First-principles data

When ThPd2Si2 (I4/mmm) (+2.4% biaxial strain in the (001) plane) is calculated with r2SCAN meta-GGA, the density of states within about 0.2 eV of the Fermi level is 0.405 states/eV per atom, the energy relative to the unstrained cell is 10.78 meV/atom and the mean in-plane stress, positive in tension is 4.148 GPa.

When B2C6Cs (Amm2, orthorhombic) (-0.8% uniaxial strain along [010]) is calculated with WC (remark: doubtful: the k-mesh, or the interpolation on it, may be too coarse), the density of states within about 0.2 eV of the Fermi level is 0.225 states/eV per atom.

We ran GGA-PBEsol on As3Ga4N (P-43m, cubic) (remark: doubtful) and found that its density of states within about 0.2 eV of the Fermi level is 0.091 states/eV per atom.

When SeSn2Te2Zn (P-3m1, trigonal) is calculated with GGA-PBE (remark: doubtful), the density of states within about 0.2 eV of the Fermi level is 0.120 states/eV per atom.

We ran GGA-PBE on CN4V2Zr3 (R-3m, rhombohedral) and found that its density of states within about 0.2 eV of the Fermi level is 0.459 states/eV per atom.

When Al2GaSiSr (P-3m1, trigonal) (+2% uniaxial strain along [1-100], other dimensions held) is calculated with r2SCAN meta-GGA, the density of states within about 0.2 eV of the Fermi level is 0.312 states/eV per atom, the energy relative to the unstrained cell is 2.987 meV/atom and the uniaxial stress, positive in tension is 1.978 GPa.

When C3HfNbW (P3m1, trigonal) is calculated with SCAN, the density of states within about 0.2 eV of the Fermi level is 0.338 states/eV per atom.

When 1T-PtSe2 (+0.8% biaxial strain in the (0001) plane) is calculated with DFT-LDA, the density of states within about 0.2 eV of the Fermi level is 0.251 states/eV per atom and the mean Fermi velocity is 4.868 10⁵ m/s.

When N5Nb2Ru2Zr (Imm2, orthorhombic) is calculated with GGA-PBEsol, the density of states within about 0.2 eV of the Fermi level is 0.499 states/eV per atom.

When TiSnNbTe6 (Cm) is calculated with rev-vdW-DF2 (remark: doubtful), the density of states within about 0.2 eV of the Fermi level is 0.429 states/eV per atom.

When As2Zn3 (Pn-3m, cubic) (at 1.5 GPa) is calculated with GGA-PBEsol (remark: doubtful), the density of states within about 0.2 eV of the Fermi level is 0.164 states/eV per atom.

We ran DFT-LDA on MgMn (Pm-3m, cubic) (remark: not the ground state; doubtful) and found that its density of states within about 0.2 eV of the Fermi level is 0.855 states/eV per atom, its mean Fermi velocity is 3.095 10⁵ m/s and its spin polarisation near the Fermi level is -33.54 %.

We ran PBEsol+D3 on CuPt-type AsGa2Sb (-1.5% uniaxial strain along [0001], other dimensions held) and found that its density of states within about 0.2 eV of the Fermi level is 0.025 states/eV per atom.

We ran GGA-PBEsol on YGaS2H2 (Pmm2) (on the lattice of YGaSe2H2) and found that its density of states within about 0.2 eV of the Fermi level is 0.419 states/eV per atom.

We ran DFT-LDA on fcc Fe (remark: not the ground state) and found that its density of states within about 0.2 eV of the Fermi level is 1.784 states/eV per atom, its mean Fermi velocity is 3.501 10⁵ m/s and its largest spin moment on one atom is 0.000 μB. In the lab, it shows an ordered moment of 0.7 μB (fcc, for Fe, metastable fcc phase).

When Co3PtS2Si (R-3m, rhombohedral) is calculated with RPBE, the density of states within about 0.2 eV of the Fermi level is 0.697 states/eV per atom, the spin polarisation near the Fermi level is -4.68 % and the largest spin moment on one atom is 0.763 μB.

We ran GGA-PBEsol on KLaO6Ru2 (I-42m, tetragonal) and found that its density of states within about 0.2 eV of the Fermi level is 0.632 states/eV per atom, its spin polarisation near the Fermi level is -14.58 % and its largest spin moment on one atom is 1.005 μB.

We ran AM05 on Hf2N4NbTi (Pmmm, orthorhombic) and found that its density of states within about 0.2 eV of the Fermi level is 0.380 states/eV per atom.

We ran GGA-PBEsol on L12 Fe3Ni (Pm-3m) and found that its density of states within about 0.2 eV of the Fermi level is 1.415 states/eV per atom, its mean Fermi velocity is 2.595 10⁵ m/s, its spin polarisation near the Fermi level is 15.70 %, its shear modulus (Hill average) is 98.32 GPa, its Young's modulus (Hill average) is 249.6 GPa and its elastic constant C11 is 247.8 GPa.

When Si4TaTi (Amm2, orthorhombic) is calculated with GGA-PBE, the density of states within about 0.2 eV of the Fermi level is 0.436 states/eV per atom.

When Mo is calculated with TPSS, the density of states within about 0.2 eV of the Fermi level is 0.618 states/eV per atom and the mean Fermi velocity is 7.963 10⁵ m/s.

We ran PW91 on TiRh (P4/mmm) and found that its density of states within about 0.2 eV of the Fermi level is 1.264 states/eV per atom and its mean Fermi velocity is 3.514 10⁵ m/s.

When NbP (P-6m2, hexagonal) (+0.5% biaxial strain in the (0001) plane) is calculated with GGA-PBE, the density of states within about 0.2 eV of the Fermi level is 0.267 states/eV per atom, the mean Fermi velocity is 3.155 10⁵ m/s, the energy relative to the unstrained cell is 0.750 meV/atom and the mean in-plane stress, positive in tension is 1.295 GPa.

We ran DFT-LDA on Ba2CdOsO6 (Fm-3m) (at 3 GPa) and found that its density of states within about 0.2 eV of the Fermi level is 0.595 states/eV per atom, its spin polarisation near the Fermi level is 59.50 % and its largest spin moment on one atom is 1.011 μB.